compound  symmetry  system  theory  remark  result
ε-indium monoselenide  -  vanadium dopant on a selenium site (site 1 of 2), substitution level 1/16  TASK  -  net magnetic moment of the simulation cell (spin only) 5 Bohr magnetons; largest local spin magnetic moment μ_spin 3.061 Bohr magnetons
(100) La2Rh2Pd surface  #127  t_film = 11.0 Å  optB86b-vdW  -  density of states within about 0.2 eV of the Fermi energy 0.405 states/eV per atom
Y3BiTe2  C2/m  -  PBEsol  doubtful: it relaxed to a cell whose proportions differ from the given one's by over 8%  lowest optical-branch frequency at the BZ center (negative for an imaginary mode) 39.61 1/cm
(001) ZrCrB surface  #129  t_film = 13.4 Å  PBEsol  -  work function 3.65 eV
(010) SrSbO2Cl surface  #11  t_film = 4.2 Å  HSE06  -  valence band maximum below the vacuum level 6.64 eV
CaAuBi  Cmc21  Cd substituting for Au, 1 in 8  PET-OMat-S (machine-learned potential)  -  substitution energy E_sub 0.72 eV
CaF2-type platinum dialuminide  -  vanadium dopant on a platinum site, substitution level 1/8  LDA  -  density of states within about 0.4 eV of the Fermi energy 0.512 states/eV per atom; spin polarization near the Fermi level -3.21 %
Zr3O  #182  Br_O center, substitution level 1/6  r²SCAN  -  substitution energy E_sub 5.96 eV